We ran rev-vdW-DF2 on the reaction Ir(MeCp)(cod)* → Ir(MeCp)* + cod* on Ir(111) precovered with 1.2 (MeCp) per nm² (1.61 nm² cell, cod: 1,5-cyclooctadiene) (remark: a lower path, on which other bonds change too, may exist; DFT didn't follow the whole path) and found that its d(Ir–C) at the transition state for the bond being cleaved is 2.28 Å, its imaginary frequency of the transition state (magnitude, rigid slab) is 177 cm⁻¹, its Bader charge on the adsorbate in the transition state (net) is 0.30 e and its ZPE correction to the forward barrier is -0.18 eV.